Computed values

MACE-MPA-0 (machine-learned potential) predicts that TiNbMo₂ (space group Imm2, #44) has a G_VRH of 65.24 GPa, a VRH-averaged elastic modulus E of 177.1 GPa, a polycrystalline Poisson's ratio ν (Hill average) of 0.358, a polycrystalline longitudinal elastic wave velocity v_l of 5.910 km/s, a S-wave velocity of the polycrystalline material of 2.782 km/s and a θ_D^el of 367.0 K. PET-MAD-S 1.6 (machine-learned potential) predicts that In2Ga2BAlAs6 (space group Cm) has a G_VRH of 39.95 GPa, a VRH-averaged elastic modulus E of 100.1 GPa, a max. Γ phonon freq. (computed cell) of 574.7 1/cm and a ΔH_mix relative to In₂Ga₃AlAs₆ (Cm) and In₂B₃AlAs₆ (Cm) of 9.942 meV per atom. PET-OMat-S (machine-learned potential) predicts that FeCoTi₂ (space group Fm-3m, #225) has a G_VRH of 64.99 GPa, a VRH-averaged elastic modulus E of 172.2 GPa, a ΔH_mix relative to FeTi (Pm-3m) and CoTi (Pm-3m) of 8.909 meV per atom, a polycrystalline Poisson's ratio ν (Hill average) of 0.325, a polycrystalline longitudinal elastic wave velocity v_l of 6.113 km/s and a S-wave velocity of the polycrystalline material of 3.115 km/s. PET-OMat-S (machine-learned potential) predicts that ordered Ta₀.₅Nb₀.₅P (space group Pc, #7) has a G_VRH of 112.4 GPa, a VRH-averaged elastic modulus E of 283.5 GPa, a max. Γ phonon freq. (computed cell) of 394.8 1/cm, a ΔH_mix relative to NbP (I41md) and TaP (I41md) of -0.147 meV per atom, a polycrystalline Poisson's ratio ν (Hill average) of 0.261 and a polycrystalline longitudinal elastic wave velocity v_l of 6.321 km/s. SevenNet-l3i5 (machine-learned potential) gives CdHg2ZnS4 (space group Amm2) a G_VRH of 15.90 GPa, a VRH-averaged elastic modulus E of 43.33 GPa, a max. Γ phonon freq. (computed cell) of 281.1 1/cm, a ΔH_mix relative to Cd₃ZnS₄ (Amm2) and Hg₃ZnS₄ (Amm2) of 1.151 meV per atom, a polycrystalline Poisson's ratio ν (Hill average) of 0.363 and a polycrystalline longitudinal elastic wave velocity v_l of 3.549 km/s. DFT-LDA gives SnPbS₂ (space group P4/mmm, #123) a G_VRH of 33.94 GPa, a VRH-averaged elastic modulus E of 87.01 GPa, a ΔH_mix relative to PbS (Fm-3m) and SnS (Fm-3m) of 7.629 meV per atom, a polycrystalline Poisson's ratio ν (Hill average) of 0.282, a polycrystalline longitudinal elastic wave velocity v_l of 4.077 km/s and a S-wave velocity of the polycrystalline material of 2.247 km/s. MACE-MPA-0 (machine-learned potential) predicts that Ni3Bi4 (space group C2/m) has a G_VRH of 22.88 GPa, a VRH-averaged elastic modulus E of 62.42 GPa, a polycrystalline Poisson's ratio ν (Hill average) of 0.364, a polycrystalline longitudinal elastic wave velocity v_l of 3.095 km/s, a S-wave velocity of the polycrystalline material of 1.433 km/s and a θ_D^el of 172.7 K. GFN1-xTB (tight binding) gives In4P3Sb (space group I-42m) a G_VRH of 18.35 GPa, a VRH-averaged elastic modulus E of 50.18 GPa, an elastic constant C11 of 80.49 GPa, an elastic constant C12 of 54.55 GPa, an elastic constant C13 of 54.62 GPa and an elastic constant C33 of 78.53 GPa. PET-OMAD-S (machine-learned potential) predicts that In₄Ga₂Al₂Sb₃As₅ (space group Pm, #6) has a G_VRH of 23.39 GPa, a VRH-averaged elastic modulus E of 60.95 GPa, a max. Γ phonon freq. (computed cell) of 344.4 1/cm and a ΔH_mix relative to In₂GaAlAs₄ (R3m) and In₂GaAlSb₄ (R3m) of 26.69 meV per atom. SevenNet-0 (machine-learned potential) gives InGa₂Sb₃ (space group Cm, #8) a G_VRH of 13.80 GPa, a VRH-averaged elastic modulus E of 36.93 GPa, a polycrystalline Poisson's ratio ν (Hill average) of 0.338, an empirically predicted hardness H_V of 2.083 GPa, a polycrystalline longitudinal elastic wave velocity v_l of 3.255 km/s and a S-wave velocity of the polycrystalline material of 1.609 km/s. MACE-MPA-0 (machine-learned potential) predicts that ordered PtGe₀.₅Si₀.₅ (space group P2₁/m, #11) has a G_VRH of 56.26 GPa and a VRH-averaged elastic modulus E of 152.1 GPa. SevenNet-0 (machine-learned potential) predicts that CaAgP (space group P-62m, #189) has a G_VRH of 23.30 GPa, a VRH-averaged elastic modulus E of 62.74 GPa, an elastic constant C11 of 100.8 GPa, an elastic constant C12 of 53.09 GPa, an elastic constant C13 of 49.48 GPa and an elastic constant C33 of 106.6 GPa. DFT (PBEsol) predicts that CdZn₃S₃Se (space group R3m, #160) has a G_VRH of 26.96 GPa, a VRH-averaged elastic modulus E of 71.71 GPa, an elastic constant C11 of 114.4 GPa and an elastic constant C12 of 53.90 GPa. GFN1-xTB (tight binding) predicts that ordered Al₀.₂₅In₀.₇₅N (space group P-43m, #215) has a G_VRH of 34.03 GPa, a VRH-averaged elastic modulus E of 89.45 GPa, an elastic constant C11 of 113.1 GPa, an elastic constant C12 of 63.88 GPa, an elastic constant C44 of 42.30 GPa and a polycrystalline Poisson's ratio ν (Hill average) of 0.314. SevenNet-0 (machine-learned potential) gives Na2TaNbO6 (space group R3) a G_VRH of 51.35 GPa, a VRH-averaged elastic modulus E of 133.5 GPa, an elastic constant C11 of 199.1 GPa, an elastic constant C12 of 70.41 GPa, an elastic constant C13 of 69.19 GPa and an elastic constant C33 of 184.5 GPa. PET-OMat-S (machine-learned potential) gives MnPBr (space group Pca2₁, #29) (remark: not the ground state) a G_VRH of 41.59 GPa, a VRH-averaged elastic modulus E of 106.7 GPa, a polycrystalline Poisson's ratio ν (Hill average) of 0.282, a polycrystalline longitudinal elastic wave velocity v_l of 4.991 km/s, a S-wave velocity of the polycrystalline material of 2.748 km/s and a θ_D^el of 357.0 K. Experimentally, FeCoNi (Fm-3m) has a Young's modulus of 162 GPa (polycrystal). Experimentally, FeCoNi (fcc, Fm-3m) has a shear modulus of 62.1 GPa. MEAM (force field) predicts that FeCoNi (space group Imm2, #44) has a G_VRH of 75.88 GPa and a VRH-averaged elastic modulus E of 202.1 GPa. MACE-MPA-0 (machine-learned potential) predicts that ordered Cd₀.₈Hg₀.₂S (space group R3m, #160) has a G_VRH of 14.42 GPa, a VRH-averaged elastic modulus E of 39.51 GPa, an elastic constant C11 of 77.11 GPa, an elastic constant C12 of 40.70 GPa, an elastic constant C13 of 34.88 GPa and an elastic constant C33 of 81.22 GPa. As measured, CdGeAs2 (I-42d) has a shear modulus of 28 GPa, a Young's modulus of 76.2 GPa, a C11 of 94.5 GPa (chalcopyrite, single crystal, 290 K, ultrasonic wave velocity), a C12 of 60.5 GPa (single crystal), a C13 of 59.7 GPa (tetragonal, single crystal, 298 K) and a C33 of 83.4 GPa (chalcopyrite, single crystal, 290 K, ultrasonic wave velocity). PET-MAD-S 1.6+D3(BJ) (machine-learned potential) gives chalcopyrite CdGeAs₂ a G_VRH of 29.58 GPa, a VRH-averaged elastic modulus E of 76.85 GPa, an elastic constant C11 of 93.98 GPa, an elastic constant C12 of 52.28 GPa, an elastic constant C13 of 50.80 GPa and an elastic constant C33 of 80.29 GPa. DFT (r2SCAN) gives CaSn3Se4 (space group Pm-3m) a G_VRH of 30.23 GPa, a VRH-averaged elastic modulus E of 76.19 GPa, an elastic constant C11 of 129.8 GPa, an elastic constant C12 of 14.59 GPa and an elastic constant C44 of 19.03 GPa. DFT (PBEsol) predicts that ZnAl₄HfN₆ (space group Cm, #8) has a G_VRH of 86.97 GPa and a VRH-averaged elastic modulus E of 225.5 GPa. PET-MAD-S 1.6+D3(BJ) (machine-learned potential) predicts that ordered Mg₀.₇₅Zn₀.₂₅F₂ (space group Immm, #71) has a G_VRH of 57.00 GPa, a VRH-averaged elastic modulus E of 145.6 GPa, a max. Γ phonon freq. (computed cell) of 533.4 1/cm and a ΔH_mix relative to ZnF₂ (P42/mnm) and MgF₂ (P42/mnm) of 2.726 meV per atom. PET-MAD-S 1.6+D3(BJ) (machine-learned potential) gives BiSb₃Se₂Te₄ (space group Cm, #8) a G_VRH of 17.30 GPa, a VRH-averaged elastic modulus E of 43.08 GPa and a polycrystalline Poisson's ratio ν (Hill average) of 0.245. Stillinger-Weber (force field) gives Cd4HgTe5 (space group I-4) a G_VRH of 18.73 GPa, a VRH-averaged elastic modulus E of 49.00 GPa, an elastic constant C11 of 64.64 GPa, an elastic constant C12 of 30.14 GPa, an elastic constant C13 of 32.90 GPa and an elastic constant C33 of 61.87 GPa.